[DFT (r2SCAN)] monoclinic Ge1 Si3 W2 (space group P21/m, #11), neutral Si vacancy (site 1 of 3), 24-atom cell, from the pure elements: E_f = 2.35 eV
[SevenNet-l3i5 (machine-learned potential)] rhombohedral In1 K1 O2 (space group R-3m, #166), neutral interstitial Li atom, 28-atom cell, from the pure elements: E_f = 0.71 eV
[TM] Ca5Y3S8 (space group R-3m), neutral Y vacancy, 32-atom cell, from the pure elements (remark: doubtful: it includes the strain energy of another functional's geometry): E_f = 2.14 eV
[OFR2] Au7AgGa2Sb2 (space group I4/mmm), neutral Au vacancy (6-fold site), 24-atom cell, from the pure elements (remark: doubtful: it includes the strain energy of another functional's geometry): E_f = 1.30 eV
[DFT (r2SCAN)] rhombohedral As6 Ga7 P1 (space group R3m, #160), neutral Ga vacancy (site 7 of 7), 42-atom cell, from the pure elements (remark: doubtful): E_f = 3.67 eV
[DFT (PBEsol)] tetragonal Al1 Co2 Fe2 Ga1 Mn2 (space group P-4m2, #115), neutral Co vacancy, 32-atom cell, from the pure elements (remark: doubtful): E_f = 1.32 eV
[DFT (PBEsol)] rhombohedral Al5 As6 In1 (space group R3, #146), neutral interstitial In, 24-atom cell, from the pure elements: E_f = 3.05 eV
[r²SCAN+rVV10] rhombohedral Co3 Ga3 Ge1 (space group R-3m, #166), neutral antisite Ga on the Co sublattice, 28-atom cell, from the pure elements: E_f = 2.25 eV
[DFT (PBEsol)] rhombohedral Ni7 V6 (space group R-3m, #166), neutral vanadium vacancy (14-fold site), 52-atom cell, Ni-rich: E_f = 2.18 eV
[hybrid DFT (HSE06)] BaMg2PtAu (space group I4mm), neutral Pt-on-Au antisite, 25-atom cell, from the pure elements (remark: doubtful: it includes the strain energy of another functional's geometry): E_f = -0.57 eV
[DFT-LDA] trigonal C2 S2 Ti3 Zr1 (space group P3m1, #156), neutral S vacancy (next to 6 Ti), 32-atom cell, from the pure elements (remark: doubtful: it includes the strain energy of another functional's geometry): E_f = 4.47 eV
[DFT (PBEsol)] Ca2AgIn5 (space group I4/mmm), neutral H interstitial, 32-atom cell, from the pure elements (remark: doubtful: a reported test of magnetic order or of stability may not show what is said of it): E_f = 0.10 eV
[DFT (PBEsol)] CsCrTe2 (space group R3m), neutral Cr vacancy, 28-atom cell, from the pure elements: E_f = 1.87 eV
[DFT (PBEsol)] tetragonal Al1 Fe1 Si1 (space group I4mm, #107), neutral Fe vacancy, 27-atom cell, from the pure elements: E_f = 2.14 eV
[r²SCAN-L] TiNb2WAl12 (space group Cmm2), neutral C interstitial, 48-atom cell, from the pure elements (remark: doubtful: it includes the strain energy of another functional's geometry): E_f = 1.40 eV
[DFT-LDA] orthorhombic Br3 Cl1 Pd1 Tl2 (space group Amm2, #38), neutral antisite Cl on the Tl sublattice, 28-atom cell, from the pure elements (remark: doubtful: it includes the strain energy of another functional's geometry): E_f = 1.91 eV
[PET-OMat-S (machine-learned potential)] tetragonal Hf2 O1 Zr2 (space group P4/mmm, #123), neutral Hf vacancy (12-fold site), 40-atom cell, from the pure elements: E_f = 2.43 eV
[rev-vdW-DF2] tetragonal Hg4 S1 Se2 Te1 (space group I-42m, #121), neutral antisite Se on the S sublattice, 32-atom cell, from the pure elements: E_f = 0.17 eV
[r²SCAN+D3(BJ)-ATM] I4 Ti1 Zr1, neutral Zr vacancy in a sheet, 36-atom cell, from the pure elements (remark: doubtful: it includes the strain energy of another functional's geometry): E_f = 0.32 eV
[SOGGA] tetragonal Ir2 Nb5 Ta1 (space group P-4m2, #115), neutral Nb vacancy (site 1 of 2), 32-atom cell, from the pure elements (remark: doubtful: it includes the strain energy of another functional's geometry): E_f = 3.75 eV
[hybrid DFT (HSE06)] monoclinic Li4 N6 Si2 Sr3 (space group C2/m, #12), neutral Sr vacancy (16-fold site), 45-atom cell, from the pure elements (remark: doubtful: it includes the strain energy of another functional's geometry): E_f = 4.42 eV
[DFT (PBEsol)] tetragonal Hf1 P3 Y2 (space group I4/mmm, #139), neutral Y vacancy, 30-atom cell, from the pure elements: E_f = 5.13 eV
[DFT-LDA] Mg3Cd2Zn3O8 (space group Cm), neutral Zn vacancy (site 3 of 3), 32-atom cell, from the pure elements (remark: doubtful: it includes the strain energy of another functional's geometry): E_f = 6.87 eV
[DFT (r2SCAN)] cubic Fe4 Mg1 Ti1 (space group F-43m, #216), neutral Fe vacancy, 24-atom cell, from the pure elements (remark: doubtful): E_f = 1.77 eV